Rb2PbCe2S6 in C2/m was studied in r2SCAN+rVV10, where its electrons per atom (filled shells, Ce 4f) equals 1.0, its band centre from the valence band top (filled shells, Ce 4f) equals -0.86 eV, its electrons per atom (filled shells, S 3p) equals 4.7 and its band centre from the valence band top (filled shells, S 3p) equals -1.49 eV. InSbO4 in I41md was studied in DFT-r2SCAN, where its electrons per atom (filled shells, In 5s) equals 0.5, its band centre from the valence band top (filled shells, In 5s) equals -5.15 eV, its electrons per atom (filled shells, In 5p) equals 0.7, its band centre from the valence band top (filled shells, In 5p) equals -3.33 eV, its electrons per atom (filled shells, Sb 5s) equals 0.7 and its band centre from the valence band top (filled shells, Sb 5s) equals -8.25 eV.